DFT results

a mean-field microkinetic model on optB88-vdW//rev-vdW-DF2 (worse than guessing on published processes) gives the Mo(PhEt)2/purge/HCOOH/purge sequence for thermal Mo ALD on Mo(110) (doses: 10 Pa for 2 s then 100 Pa for 10 s, with 5 s purges, PhEt: ethylbenzene) (remark: this model missed its lab check; the model has no sink for the precursor's carbon, so any that stays limits growth; saturation is unsure, as dense layers rebuild the surface; no growth of Mo, with solid MoO2 favoured; that may be false, as this functional puts deposition too far uphill) a net Mo growth per cycle (100 °C) of 0.025 atoms/nm² and a net Mo growth per cycle (200 °C) of 0.023 atoms/nm².